Calculated properties

With PBE, we obtain for Al_Ge in scheelite-type HfGeO4 (25% Al substitution) a total spin moment m_s of the cell of 1 Bohr magnetons and a maximum site-projected spin moment of 0.104 Bohr magnetons.
With r2SCAN, we obtain for V_Sn^{0} (site 1 of 3) in ordered Sn0.3Si0.7 (Cm, #8) (supercell of 30 atoms) (remark: doubtful: the moment doesn't fit the electron count, so bands are partly filled on this k-mesh) a total spin moment m_s of the cell of 0.750 Bohr magnetons and a maximum site-projected spin moment of 0.174 Bohr magnetons.
Calculations on V_Al^{0} in ScAlO3 (R32, #155) (supercell of 40 atoms) with WC yield a total spin moment m_s of the cell of 3 Bohr magnetons and a maximum site-projected spin moment of 0.573 Bohr magnetons.
Calculations on Se_Sb^{0} in SbInSe2Te (R3m, #160) (supercell of 35 atoms) with LDA (remark: doubtful) yield a total spin moment m_s of the cell of 0.434 Bohr magnetons and a maximum site-projected spin moment of 0.099 Bohr magnetons.